With DFT (r2SCAN), we obtain for intermetallic Ti<sub>5</sub>Al<sub>3</sub> (#69) a theoretical band gap of 0.00 eV.